{"compound": "rhombohedral Na2PbCdCl6", "space_group": "R3, No. 146", "system": "point defect Mg_Na (site 1 of 2), 1/8 substitution", "method": "r2SCAN-L", "calculated widest gap near the Fermi level [eV]": 3.720, "calculated gap between filled and empty levels [eV]": 0.000}
{"compound": "Ti4AlN3", "space_group": "P63/mmc", "system": "S substituting for N (site 2 of 2), 4.17% S", "method": "DFT-HSE06", "remark": "doubtful", "net spin moment of the cell [μB]": 0.500, "largest spin moment on one atom [μB]": 0.101}
{"compound": "orthorhombic InGaS3", "space_group": "Cmc21, No. 36", "method": "HSEsol", "median energy of the optical transitions [eV]": 6.673}
{"compound": "orthorhombic GaAlNAs", "space_group": "Pmn21, No. 31", "system": "(100) surface, d_slab = 5.2 Å", "method": "DFT-HSE06", "remark": "doubtful: it includes the strain energy of another functional's geometry", "surface energy [J/m²]": 0.8}
{"compound": "CrRu5Si4", "space_group": "P4/mmm", "system": "(110) surface, 8.2 Å film", "method": "DFT-HSE06", "remark": "not the ground state", "calculated band gap [eV]": 0.0}
{"compound": "ErTiGe", "space_group": "P4/nmm", "system": "(001) surface, 7.6 Å film", "method": "PBEsol+DMFT", "largest lasting moment of a d shell in the paramagnet [μB]": 0.362, "largest instantaneous moment of a d shell [μB]": 1.657, "mass enhancement of the quasiparticles": 1.352}
{"compound": "Cs3K2AuAs2", "system": "thin (11-20)-oriented layer, ≈9-Å-thick layer, indices in the ordered crystal's lattice basis", "method": "DFT-PBEsol", "lattice constant a [Å]": 9.774, "lattice constant b [Å]": 10.31, "mean distance to the nearest neighbour [Å]": 3.025, "height between the outermost atoms [Å]": 6.591}
{"compound": "HfSnPtSe6", "system": "point defect Se_Pt (q = 0) in a sheet, calculated in a cell of 36 atoms", "method": "HSEsol", "calculated widest gap near the Fermi level [eV]": 1.501, "calculated gap between filled and empty levels [eV]": 1.501}